Simulation summary

Q: What does DLPNO-CCSD(T)/CBS//B3LYP-D4 plus ωB97M-V/SMD solvation give for the aqueous cleavage of the Si-O bond of Si(OH)2F-OH by F⁻ with NH4⁺ (microsolvated by 3 additional H2O, c(preassociated etchant) = 1 mol/L, associative path) (remark: this method missed its lab check; in ωB97M-V/SMD it lies below a neighboring minimum, so is no barrier from that side)?
A: The relative Gibbs energy of TS2 (2 H transfers, 25 °C, separated reactants = 0) is 44.8 kJ mol⁻¹.